## Zr2Ni2InSb (space group I-42d)
r²SCAN + spin-orbit coupling results
remark: The undoped crystal's own electrons and holes change the coefficient by 10 μV/K or more up to 10¹⁹ per cm³ at 600 K and up to 10²⁰ at 900 K, and the second set's often at heavier doping and lower temperature too. Those values, of which some even have their sign reversed, hang on the gap, and on giving electrons and holes the same relaxation time. HSE06 gives these bands a gap of 0.58 eV
undoped Seebeck coefficient at 300 K: -390 uV/K
undoped Seebeck coefficient at 600 K: -246 uV/K
undoped Seebeck coefficient at 900 K: -208 uV/K

## AgBiW2O8 (space group C2/m)
r2SCAN results
remark: has imaginary modes
high-frequency dielectric constant: 5.20
ionic dielectric constant ε_ion: 34.9
real part of the refractive index: 2.28
double refraction: 0.104
sub-gap reflectivity R: 0.152
electronic contribution to the polarizability: 22.4 Å³ per formula unit

## monoclinic SrHf(PO4)2 (space group C2/c)
r2SCAN results
static k value: 9.1

## Zn2SiO4 (space group I-42m)
r2SCAN results
phonon cutoff frequency: 1000 cm⁻¹
highest zone-centre LO frequency: 1000 cm⁻¹
average phonon wavenumber: 426 cm⁻¹
Debye temperature from the mean phonon frequency: 817 K
width of the largest phonon bandgap: 216 cm⁻¹
zero-point energy: 79.2 meV atom⁻¹
experiment: Zn2SiO4 (willemite, R-3): Debye temperature 815 K (298 K, calorimetric, effective value from room-temperature heat capacity)

## monoclinic cobalt hydroxychloride (Co2(OH)3Cl) (space group C2/m)
r²SCAN+U results
average Co vibrational frequency ωav: 192 cm⁻¹
average O vibrational frequency ωav: 436 cm⁻¹
average H vibrational frequency ωav: 1669 cm⁻¹
average Cl vibrational frequency ωav: 160 cm⁻¹

## monoclinic digallium pentatelluride (Ga2Te5) (space group Cc)
r²SCAN and r²SCAN+rVV10 results
remark: signs depend on the cell's orientation
clamped-ion electro-optic coefficient r33: -9.80 pm/V
clamped-ion electro-optic coefficient r13: -2.51 pm/V
clamped-ion electro-optic coefficient r51: -3.90 pm/V
clamped-ion electro-optic coefficient r11: 0.15 pm/V
clamped-ion electro-optic coefficient r31: 0.04 pm/V
clamped-ion electro-optic coefficient r42: -0.03 pm/V

## cubic Cs2KMoF6 (space group Fm-3m)
r²SCAN+U results
phonon cutoff frequency: 524 cm⁻¹
average phonon wavenumber: 191 cm⁻¹
Debye temperature from the mean phonon frequency: 367 K
width of the largest phonon bandgap: 189 cm⁻¹
zero-point energy: 35.6 meV atom⁻¹
heat capacity per unit mass at constant volume and 298 K: 0.438 kJ/(kg K)

## kuksite (Pb3Zn3(TeO6)(PO4)2)
r2SCAN results
static k value: 19.8

## orthorhombic Ca3SbP (space group Pnma), for T = 600 K
r²SCAN+rVV10 results
median mean free path of heat carriers: 1.6 nm
median phonon group velocity (heat-carrying modes): 2.0 km/s
median τ of heat-carrying phonons: 0.92 ps

## orthorhombic Ba2BiScTi2O9 (space group Cmmm)
r2SCAN results
remark: has imaginary modes
maximum imaginary frequency in the phonon spectrum (given as negative): -208 cm⁻¹
phonon cutoff frequency: 807 cm⁻¹

## tetragonal Sc5Bi4Se (space group I4/mmm)
PBEsol + spin-orbit coupling results
maximum phonon energy: 29 meV

## tetragonal Ag2ZnO4 (space group I4_1/a), p-type conduction
HSE06 + spin-orbit coupling results
max. power factor/τ (T = 300 K): 22 ×10¹⁰ W/(m K² s)
max. power factor/τ (T = 600 K): 26 ×10¹⁰ W/(m K² s)
max. power factor/τ (T = 900 K): 26 ×10¹⁰ W/(m K² s)

## trigonal ytterbium(II) iodide (YbI2) (space group P-3m1), p-type conduction
HSE06 + spin-orbit coupling results
remark: The holes are so heavy that they may hop rather than move in bands, which the calculation assumes
max. power factor/τ (T = 300 K): 6.3 ×10¹⁰ W/(m K² s)
max. power factor/τ (T = 600 K): 3.6 ×10¹⁰ W/(m K² s)
max. power factor/τ (T = 900 K): 2.4 ×10¹⁰ W/(m K² s)

## orthorhombic KGeON (space group Pca2_1), for T = 600 K
r2SCAN results
median group velocity of heat-carrying phonons along the direction of lowest thermal conductivity: 1.8 km/s
median lifetime of phonons carrying heat along the worst-conducting direction: 3.6 ps

## orthorhombic gadolinium sesquisulfide (Gd2S3) (space group Pnma), for T = 300 K
r2SCAN results
median phonon group velocity (heat-carrying modes, κ_max direction): 1.7 km/s
median lifetime of heat-carrying phonons along the direction of highest thermal conductivity: 7.3 ps

## trigonal PbBi4Te7 (space group P-3m1)
r²SCAN+rVV10 results
remark: without LO-TO splitting
highest phonon wavenumber at q = 0 (without LO–TO splitting): 144 cm⁻¹

## rhombohedral Sr3FeScO6 (space group R-3c), for T = 600 K
r²SCAN+U results
median phonon group velocity (heat-carrying modes, κ_max direction): 3.2 km/s
median lifetime of heat-carrying phonons along the direction of highest thermal conductivity: 0.93 ps

## SrAg2SnSe4 (space group I222), holes
r²SCAN + spin-orbit coupling results
remark: The undoped crystal's own electrons and holes change the coefficient by 10 μV/K or more up to 10¹⁸ per cm³ at 300 K, up to 10¹⁹ at 600 K and up to 10¹⁹ at 900 K, and the second set's often at heavier doping and lower temperature too. Those values hang on the gap, and on giving electrons and holes the same relaxation time. r2SCAN usually makes a gap too narrow. HSE06 gives these bands a gap of 0.62 eV
max. power factor/τ (T = 300 K): 2.9 ×10¹⁰ W/(m K² s)
max. power factor/τ (T = 600 K): 7.9 ×10¹⁰ W/(m K² s)
max. power factor/τ (T = 900 K): 14 ×10¹⁰ W/(m K² s)

## Sr6Nb2O11 (space group P1)
r2SCAN results
Froehlich coupling parameter of the electron polaron: 3.83
binding energy of the electron polaron: 250 meV
polaron effective mass m*p (electron): 3.6 m_0
average LO phonon energy: 62 meV

## tetragonal ZnBeS2 (space group P-4m2)
r2SCAN results
remark: signs depend on the cell's orientation
Pockels tensor component r51: 0.78 pm/V
Pockels tensor component r13: 0.54 pm/V

## monoclinic rubidium tetrabromoaurate (RbAuBr4) (space group P2_1/c), free carriers (electrons)
r²SCAN + spin-orbit coupling results
remark: The undoped crystal's own electrons and holes change the coefficient by 10 μV/K or more up to 10¹⁸ per cm³ at 900 K, and the second set's often at heavier doping and lower temperature too. Those values hang on the gap, and on giving electrons and holes the same relaxation time. r2SCAN usually makes a gap too narrow. HSE06 gives these bands a gap of 2.38 eV
S at carrier concentration 1e+18 cm⁻³ and T = 600 K: -753 uV/K
S at carrier concentration 1e+19 cm⁻³ and T = 600 K: -554 uV/K
S at carrier concentration 1e+20 cm⁻³ and T = 600 K: -355 uV/K
S at carrier concentration 1e+21 cm⁻³ and T = 600 K: -151 uV/K

## Zr2Pd2InSb (space group I-42d)
r²SCAN + spin-orbit coupling results
remark: The undoped crystal's own electrons and holes change the coefficient by 10 μV/K or more up to 10¹⁹ per cm³ at 600 K and up to 10²⁰ at 900 K, and the second set's often at heavier doping and lower temperature too. Those values, of which some even have their sign reversed, hang on the gap, and on giving electrons and holes the same relaxation time. HSE06 gives these bands a gap of 0.63 eV
electrical conductivity per relaxation time σ/τ of the undoped material at 300 K: 0.00013 ×10¹⁸ per Ω m s
electrical conductivity per relaxation time σ/τ of the undoped material at 600 K: 0.070 ×10¹⁸ per Ω m s
electrical conductivity per relaxation time σ/τ of the undoped material at 900 K: 0.73 ×10¹⁸ per Ω m s

## tetragonal ordered HgSn0.5Si0.5P2 (space group I-4), for T = 600 K
r2SCAN results
percentage ratio of third-order to harmonic forces under classical thermal sampling: 26
four-phonon percentage of the total scattering rate of heat-carrying phonons: 36
percentage of lattice thermal conductivity from wave-like tunnelling: 11

## Ba3Te2S (space group P-3m1)
r²SCAN + spin-orbit coupling results
electrical conductivity per relaxation time σ/τ of the undoped material at 900 K: 0.00022 ×10¹⁸ per Ω m s

## trigonal Ca2In2S5 (space group P-3m1), p-type conduction
r²SCAN + spin-orbit coupling results
remark: The undoped crystal's own electrons and holes change the coefficient by 10 μV/K or more up to 10¹⁸ per cm³ at 900 K, and the second set's often at heavier doping and lower temperature too. Those values hang on the gap, and on giving electrons and holes the same relaxation time. r2SCAN usually makes a gap too narrow. HSE06 gives these bands a gap of 1.64 eV
S at carrier concentration 1e+18 cm⁻³ and T = 900 K: 651 uV/K
S at carrier concentration 1e+19 cm⁻³ and T = 900 K: 479 uV/K
S at carrier concentration 1e+20 cm⁻³ and T = 900 K: 283 uV/K
S at carrier concentration 1e+21 cm⁻³ and T = 900 K: 100 uV/K

## cubic Sr3PBr3 (space group I4_132)
r²SCAN+rVV10 results
root-mean-square displacement of Sr along one axis at 0 K: 0.045 Å
root-mean-square displacement of P along one axis at 0 K: 0.053 Å
root-mean-square displacement of Br along one axis at 0 K: 0.052 Å

## monoclinic Ag2Mn2TaS6 (space group C2/m)
r2SCAN results
remark: has imaginary modes
maximum imaginary frequency in the phonon spectrum (given as negative): -69 cm⁻¹

## orthorhombic BaZnMnTe3 (space group Cmcm), for T = 300 K
r²SCAN+rVV10 results
50% quantile of the κL-weighted phonon frequency distribution for a 100 nm grain size: 46 cm⁻¹
90% quantile of the κL-weighted phonon frequency distribution for a 100 nm grain size: 91 cm⁻¹

## orthorhombic Ba2Mg2B2TeO10 (space group Cmce)
r2SCAN results
high-frequency dielectric constant: 3.24
ionic dielectric constant ε_ion: 7.57
real part of the refractive index: 1.80
double refraction: 0.048
sub-gap reflectivity R: 0.082
electronic contribution to the polarizability: 21.3 Å³ per formula unit

## tetragonal Sc3Ru2Pd (space group P4/mmm)
r2SCAN results
electrical resistivity at 300 K: 7.5 μΩ-cm

## CaAuScSe3 (space group P21/m), holes
HSE06 + spin-orbit coupling results
max. power factor/τ (T = 300 K): 5.7 ×10¹⁰ W/(m K² s)
max. power factor/τ (T = 600 K): 12 ×10¹⁰ W/(m K² s)
max. power factor/τ (T = 900 K): 15 ×10¹⁰ W/(m K² s)

## monoclinic Ca2ZnMoO6 (space group P2_1/c)
r2SCAN results
root-mean-square displacement of Ca along one axis at 0 K: 0.049 Å
root-mean-square displacement of Zn along one axis at 0 K: 0.042 Å
root-mean-square displacement of Mo along one axis at 0 K: 0.032 Å
root-mean-square displacement of O along one axis at 0 K: 0.057 Å